Simulation summary

crystal & symmetry & system & functional & result \\
\hline
MnNi3Ga2 & P-3m1 & -1.5% biaxial strain in the (0001) plane & DFT (LDA) & N(E) within ~0.2 eV of EF 0.593 states/eV per atom; spin polarization around the Fermi energy -25.30 %; highest spin magnetic moment among all atomic sites 3.268 μB \\
LaPdCu2 & No. 160 & - & AM05 & N(E) within ~0.2 eV of EF 0.497 states/eV per atom; mean Fermi speed 4.194 10⁵ m/s \\